DFT (r2SCAN) run on Mn4RhS8 (space group C2/m), at 300 K finished: phononic part of the thermal conductivity for heat flow along the crystallographic a axis = 5.2 W/mK, lattice thermal conductivity κl in the b direction = 6.6 W/mK, lattice part of the thermal conductivity along c = 5.3 W/mK
DFT (r2SCAN) run on scheelite-type silver pertechnetate, at 300 K finished: phononic part of the thermal conductivity for heat flow along the crystallographic a axis = 0.97 W/mK, lattice thermal conductivity κl in the b direction = 0.97 W/mK, lattice part of the thermal conductivity along c = 0.85 W/mK
DFT (r2SCAN) run on AlCoRuTi (space group F-43m), at 600 K finished: lattice thermal conductivity (kL) = 19 W/mK, isotopically pure lattice thermal conductivity = 21 W/mK, lattice thermal conductivity including grain-boundary scattering (100 nm grains) = 14 W/mK, lattice thermal diffusivity = 6.3 mm²/s, CV = 3.10 MJ/(m³ K), heat-capacity-weighted relative anharmonic linewidth (% of phonon frequency) = 0.51
DFT (r2SCAN) run on BaEu2O5Zn (space group Pnma), at 300 K finished: lattice thermal conductivity (kL) = 2.4 W/mK, isotopically pure lattice thermal conductivity = 2.4 W/mK, lattice thermal conductivity including grain-boundary scattering (100 nm grains) = 1.9 W/mK, lattice thermal diffusivity = 0.98 mm²/s, CV = 2.48 MJ/(m³ K), heat-capacity-weighted relative anharmonic linewidth (% of phonon frequency) = 3.8
r²SCAN+rVV10 run on AgAl2CuTe4 (space group I-4), at 600 K finished: phononic part of the thermal conductivity for heat flow along the crystallographic a axis = 1.8 W/mK, lattice thermal conductivity κl in the b direction = 1.8 W/mK, lattice part of the thermal conductivity along c = 1.5 W/mK
r²SCAN+U run on trigonal B7FMn3O13 boracite, at 600 K finished: lattice thermal conductivity (kL) = 4.8 W/mK, isotopically pure lattice thermal conductivity = 4.9 W/mK, lattice thermal conductivity including grain-boundary scattering (100 nm grains) = 3.6 W/mK, lattice thermal diffusivity = 1.4 mm²/s, CV = 3.52 MJ/(m³ K), heat-capacity-weighted relative anharmonic linewidth (% of phonon frequency) = 2.0
DFT (r2SCAN) run on AlBLi2O4 (space group P21/c), at 300 K finished: phononic part of the thermal conductivity for heat flow along the crystallographic a axis = 6.2 W/mK, lattice thermal conductivity κl in the b direction = 9.8 W/mK, lattice part of the thermal conductivity along c = 7.3 W/mK
r²SCAN+U run on CsNiF3 (space group R-3m), at 300 K finished: phononic part of the thermal conductivity for heat flow along the crystallographic a axis = 1.9 W/mK, lattice thermal conductivity κl in the b direction = 1.9 W/mK, lattice part of the thermal conductivity along c = 2.5 W/mK
r²SCAN+rVV10 run on Bi2Mg2Sr (space group P-3m1), at 600 K finished: phononic part of the thermal conductivity for heat flow along the crystallographic a axis = 2.6 W/mK, lattice thermal conductivity κl in the b direction = 2.6 W/mK, lattice part of the thermal conductivity along c = 2.5 W/mK
DFT (r2SCAN) run on F13Hf2K5 (space group C2/m), at 300 K finished: phononic part of the thermal conductivity for heat flow along the crystallographic a axis = 0.83 W/mK, lattice thermal conductivity κl in the b direction = 0.96 W/mK, lattice part of the thermal conductivity along c = 1.1 W/mK
DFT (r2SCAN) run on BiO7Y3 (space group Cmcm), at 300 K finished: phononic part of the thermal conductivity for heat flow along the crystallographic a axis = 2.6 W/mK, lattice thermal conductivity κl in the b direction = 2.1 W/mK, lattice part of the thermal conductivity along c = 3.3 W/mK
r²SCAN+rVV10 run on AlInMgTe4 (space group I-4), at 600 K finished: lattice thermal conductivity (kL) = 1.6 W/mK, isotopically pure lattice thermal conductivity = 1.6 W/mK, lattice thermal conductivity including grain-boundary scattering (100 nm grains) = 1.2 W/mK, lattice thermal diffusivity = 1.3 mm²/s, CV = 1.22 MJ/(m³ K), heat-capacity-weighted relative anharmonic linewidth (% of phonon frequency) = 2.6
r²SCAN+rVV10 run on GeS2Sr2Te2 (space group P21/m), at 300 K finished: lattice thermal conductivity (kL) = 0.68 W/mK, isotopically pure lattice thermal conductivity = 0.68 W/mK, lattice thermal conductivity including grain-boundary scattering (100 nm grains) = 0.55 W/mK, lattice thermal diffusivity = 0.50 mm²/s, CV = 1.36 MJ/(m³ K), heat-capacity-weighted relative anharmonic linewidth (% of phonon frequency) = 5.2
r²SCAN+rVV10 run on phosphorus (space group P-3m1), at 300 K finished: lattice thermal conductivity (kL) = 80 W/mK, isotopically pure lattice thermal conductivity = 80 W/mK, lattice thermal conductivity including grain-boundary scattering (100 nm grains) = 34 W/mK, lattice thermal diffusivity = 49 mm²/s, CV = 1.61 MJ/(m³ K), heat-capacity-weighted relative anharmonic linewidth (% of phonon frequency) = 0.32 [expt.: P (white phosphorus, I-43m): thermal conductivity 0.235 W/(m K) (300 K)]
DFT (r2SCAN) run on spinel zinc thiochromite (space group Fd-3m), at 600 K finished: lattice thermal conductivity (kL) = 10 W/mK, isotopically pure lattice thermal conductivity = 10 W/mK, lattice thermal conductivity including grain-boundary scattering (100 nm grains) = 5.3 W/mK, lattice thermal diffusivity = 4.4 mm²/s, CV = 2.24 MJ/(m³ K), heat-capacity-weighted relative anharmonic linewidth (% of phonon frequency) = 1.4
DFT (r2SCAN) run on ordered Sn0.75Ge0.25 (space group P-4m2), at 600 K (remark: metallic, and in good metals electrons carry most of the heat; by PBEsol + spin-orbit coupling, their part is 32 W/(m K) at 300 K; the lattice part leaves out scattering by electrons, so may be too high) finished: phononic part of the thermal conductivity for heat flow along the crystallographic a axis = 8.4 W/mK, lattice thermal conductivity κl in the b direction = 8.4 W/mK, lattice part of the thermal conductivity along c = 7.4 W/mK